single Ru adatom on 2 ML pseudomorphic Au/Ru(0001) by r2SCAN+rVV10 (remark: the adatom is metastable, as it's lower once it enters or rearranges the surface; the added element's arrangement is assumed) -> shortest interatomic distance to Au at the equilibrium adsorption site (lowest in energy) 2.51 angstrom, h<sub>ad</sub> at the global-minimum site (zero at the clean surface's outermost atom) 1.84 angstrom, Bader charge at the lowest-energy site 0.51 e, unsigned Hirshfeld spin moment of the adatom in its ground-state adsorption site 2.60 μB